DFT results

formula	case	functional	remark	result
added Zr atom in a-Pd80Si20	relaxed from the largest voids, site-averaged	r2SCAN	a learned potential made the glass	Bader charge of Zr at its equilibrium site 1.82 e; QTAIM atomic volume of Zr at the equilibrium position 12.4 Å³; Zr magnetic moment at the energy minimum 0 Bohr magnetons; nearest-neighbour distance from Zr at its equilibrium position 2.60 angstrom
α-quartz GeO2	complex of N substituting for O and N substituting for O (NO–NO), charge +1, C1 symmetry, local vibrational mode: the 3rd highest of 5, in a phonon gap	r2SCAN	its lab check passed, but had no case like this	harmonic isotopic shift on replacing both ¹⁴N atoms of the defect with ¹⁵N -13.1 1/cm; change in harmonic vibrational frequency on ¹⁸O labelling of a neighbouring ¹⁶O atom -24.4 1/cm